DFT results

Task: estimate the DFT-HSE06 result for Sr2TiPtO6 (space group I4/m).
Answer: theoretical minimum direct band gap 2.655 eV

Task: estimate the optB88-vdW result for a substitutional Hg impurity at the Cd site in Zn2Cd2SSe3 (space group Amm2, orthorhombic) (1 of 8 replaced) (remark: doubtful: it includes the strain energy of another functional's geometry).
Answer: ΔE_sub 1.01 eV

Q: What does DFT-r2SCAN give for SnPdU (space group P63/mmc, hexagonal)?
A: The total magnetic moment per atom is 1.01 μ_B/atom.

Q: What does DFT-HSE06 give for rutile (TiO2)?
A: The unit-cell parameter a is 4.581 Å, the lattice constant c is 2.944 Å, the density is 4.293 g/cm3, the mean nearest-neighbour distance is 1.939 Å and the average distance between Ti and its 6 nearest neighbours is 1.952 Å.
In the lab, it shows a = 4.584, c = 2.953 Å (rutile) and a density of 4.24 g/cm³ (rutile, specific gravity of mineral).

Q: What does DFT-HSE06 give for Ti substituting for Zr (15-fold site) in Zr5Ge3 (space group P63/mcm) (1 in 20)?
A: The density of states within about 0.4 eV of the Fermi energy is 0.391 states/eV per atom.

Q: What does DFT-PBEsol give for ScPdNiGa (space group F-43m)?
A: The average volume per atom is 14.5 Å³/atom.

Task: estimate the DFT-HSE06 result for a neutral Au-site vacancy (site 1 of 2) in BiSn5Cu4Au2 (space group P3m1, trigonal) (36-atom simulation cell, with respect to the elemental phases) (remark: doubtful: it includes the strain energy of another functional's geometry).
Answer: energy of formation 0.97 eV

Task: estimate the DFT (LDA) result for a sheet of Mo2VSe5Te (space group Cm) (2 layers).
Answer: total magnetic moment per atom 0.08 μ_B/atom

Task: estimate the SOGGA result for Al4InP3Sb2 (space group R3m, rhombohedral).
Answer: harmonic mean of the directional hole effective masses 0.221 m_0

Q: What does DFT-HSE06 give for SnY4SbSe2 (space group P2/m, monoclinic)?
A: The bulk modulus B is 66 GPa.

Q: What does r2SCAN+D3(BJ) give for the (100) surface of RbSr2BiO5 (space group Immm) (4.2 Å film)?
A: The ionization potential is 4.37 eV.

Task: estimate the HSE06+BSE result for a two-dimensional structure of InSbS4 (space group P2/m, monoclinic) (number of layers: 1).
Answer: ground-state direct-exciton binding energy 0.806 eV

Q: What does HSE06+D3(BJ) give for the neutral O interstitial in Pt2TaS3Se3 (space group P3m1, trigonal) (36-atom simulation cell, with respect to the elemental phases) (remark: doubtful: it includes the strain energy of another functional's geometry)?
A: The energy of formation is -0.96 eV.

Task: estimate the DFT (LDA) result for U2N2Te (space group I4/mmm, tetragonal).
Answer: total magnetic moment per atom 0.79 μ_B/atom

Task: estimate the DFT-HSE06 result for a substitutional As impurity at the S site (next to 1 Bi and 2 In) in InBi2S4I (space group C2/m, monoclinic) (1 of 24 replaced) (remark: doubtful: it includes the strain energy of another functional's geometry).
Answer: ΔE_sub 2.14 eV

Q: What does DFT-HSE06 give for the (100) surface of Au5Ag2Cu (space group I4/mmm) (4.0 Å film)?
A: The density of states within about 0.2 eV of the Fermi energy is 0.265 states/eV per atom.